| Compound | Case | Method | Remark | Result |
|---|---|---|---|---|
| the gas-phase dissociative electron attachment e⁻ + AlMe3(NMe3) → AlMe2(NMe3)⁻ + CH3 | - | r2SCAN-D4//ωB97X-D3(BJ) | not checked against measurements | minimum energy thermochemically required for the reaction at 0 K 3.40 eV |
| aqueous-phase silicon–nitrogen bond scission by OH⁻ in silicon oxynitride modeled as the Si(OSiH3)(NH2)2-NHSiH3 cluster | 3 further explicit waters, etchant at 1 mol/L, associative path | PBE0-D3(BJ)/SMD//B3LYP-D4 | this method missed its lab check; the change with temperature is unreliable; ωB97M-V's Si-N barriers are far below those from measured etch rates | base-10 logarithm of the per-bond Eyring rate in s⁻¹ at 80 °C and an etchant concentration of 1 mol L⁻¹ 2.7 |